PBE predicts that an isolated sheet of ordered TlCl0.5I0.5 (+1.5% equibiaxial in-plane strain) (remark: doubtful) has an ionisation energy of 5.23 eV.

LDA gives an isolated sheet of tin selenide (+2.4% equibiaxial in-plane strain) an ionisation energy of 4.76 eV.

HSE06 predicts that an isolated sheet of ordered W0.5Mo0.5O3 (remark: doubtful) has an ionisation energy of 9.80 eV.

LDA predicts that an isolated sheet of nickel bromide (at the lattice parameters of NiCl2) has an ionisation energy of 5.29 eV.

LDA predicts that an isolated sheet of germanium selenide (uniaxially strained by +3% along a shortest lattice vector) (remark: doubtful: the k-points may have missed a band edge, or a crossing of bands) has an ionisation energy of 4.64 eV.

PBE predicts that an isolated sheet of ordered PbSnI3.5Br0.5 (remark: doubtful) has an ionisation energy of 6.16 eV.

HSE06@PBE predicts that an isolated sheet of gallium telluride has an ionisation energy of 5.66 eV.

r2SCAN predicts that a sheet of InGaTe2 (remark: doubtful) has an ionisation energy of 5.57 eV.

PBE gives an isolated sheet of magnesium oxide an ionisation energy of 5.34 eV.

rSCAN predicts that an isolated sheet of WPCl (+4% equibiaxial in-plane strain) (remark: doubtful) has an ionisation energy of 6.31 eV.

rSCAN predicts that an isolated sheet of GeBiSbTe4 (remark: doubtful) has an ionisation energy of 5.44 eV.

PBE gives an isolated sheet of indium monosulfide (at the lattice parameters of InSe) an ionisation energy of 6.11 eV.